{"formula": "hexagonal La2O3", "sg": "P-3m1", "case": "Mn on La's site, charge 0, spin 2, about C1 symmetry, nucleus: Mn with 4 O at 1.89 to 1.93 Å, part of the defect and with the most spin", "xc": "HSE06 hybrid DFT", "remark": "transition-metal guests' couplings missed their lab check; the orbital term is left out, and may be large", "⁵⁵Mn A-tensor principal component (smallest in magnitude) [MHz]": -22.0, "intermediate-magnitude principal value of the ⁵⁵Mn hyperfine tensor [MHz]": -22.1, "A(⁵⁵Mn) principal value of largest magnitude [MHz]": 50.2, "⁵⁵Mn A_iso (core-polarisation contribution) [MHz]": -238}
{"formula": "wurtzite GaN", "sg": "P63mc", "case": "In on Ga's site next to Mn on Ga's site, charge +2, spin 1, about C1 symmetry, nucleus: Mn with 4 N at 1.78 to 1.82 Å, part of the defect and with the most spin", "xc": "HSE06 hybrid DFT", "remark": "transition-metal guests' couplings missed their lab check; the orbital term is left out, and may be large", "⁵⁵Mn A-tensor principal component (smallest in magnitude) [MHz]": -66.7, "intermediate-magnitude principal value of the ⁵⁵Mn hyperfine tensor [MHz]": -71.0, "A(⁵⁵Mn) principal value of largest magnitude [MHz]": -75.1, "⁵⁵Mn A_iso (core-polarisation contribution) [MHz]": -274}